Calculated properties

compound & symmetry & method & remark & mixing enthalpy with respect to F222 TiGeSi and F222 ZrGeSi [meV atom⁻¹] \\
\hline
ZrTiGe2Si2 & F222 & r2SCAN+rVV10+SOC & doubtful: it includes the strain energy of another functional's geometry & 30.43 \\